Calculated properties

Mg5ZnO6 (C2/m), -1.2% uniaxial strain along [100] by PBEsol -> m_h* (harmonic average over directions) 1.701 m_0, E_strained − E_unstrained 1.148 meV/atom, axial stress under uniaxial loading (tensile positive) -3.119 GPa
Mg₄GeBr₄ (No. 215) by r2SCAN -> m_h* (harmonic average over directions) 0.407 m_0
ordered Sn₀.₂₅Ge₀.₅Si₀.₂₅O₂ (No. 156) by AM05 -> m_h* (harmonic average over directions) 2.400 m_0
AlGa₂N₃ (No. 156), -3% uniaxial strain along [11-20] by PBEsol -> m_h* (harmonic average over directions) 0.587 m_0, E_strained − E_unstrained 9.857 meV/atom, axial stress under uniaxial loading (tensile positive) -9.521 GPa